At the r²SCAN level, Cu2PO4 (I-42m) shows a density ρ of 4.50 g/cm³, a decomposition energy ΔEd (compound minus competing phases) of 28 meV per atom, a cohesive energy of the solid of 4.72 eV atom⁻¹ and a DOS(EF) of 0.34 per eV per atom.